First-principles data

| Crystal | Symmetry | Theory | Remark | Result |
|---|---|---|---|---|
| CsSbSe2 | C2/c | HSE06 | - | theoretical smallest direct gap 2.33 eV; theoretical electronic band gap E_g with SOC included 2.24 eV |
| MgZnAs4 | P222_1 | r²SCAN | - | formation energy -0.29 eV per atom |
| Sn2Ta2O7 | P2/c | r²SCAN | - | K_0 35 GPa |
| ZrSnSe4 | Cmc21 | rev-vdW-DF2 | - | calculated density 5.49 g cm⁻³; formation energy with respect to competing phases 47 meV atom⁻¹ |
| Ba3SbTe | P3m1 | vdW-DF3-opt2 | - | calculated density 4.25 g cm⁻³; formation energy with respect to competing phases 183 meV atom⁻¹; N(E_F) 0.53 per eV per atom |
| Gd3AlS6 | Cmc2_1 | r²SCAN | the magnetic order is undecided | net magnetization 0.00 μB per atom |
| MnPtAu | Imm2 | r²SCAN | - | calculated density 15.62 g cm⁻³; formation energy with respect to competing phases 90 meV atom⁻¹; cohesion energy 4.51 eV per atom; N(E_F) 0.29 per eV per atom |
| CeB2C2 | P4/mbm | r²SCAN | - | formation energy -0.52 eV per atom |